First-principles data

rev-vdW-DF2 gives the dissociation step *Mo(CO)₂(NO) → *Mo(CO)(NO) + *CO on the (111) facet of Mo (remark: further bonds break past the saddle) a length of the breaking Mo-C bond in the transition state of 2.60 angstrom, a ν_imag of the transition state (magnitude, slab frozen) of 39 cm⁻¹, a q_Bader(ads) at the TS of -2.60 e and a ZPE(TS) − ZPE(reactant state) of -0.01 eV.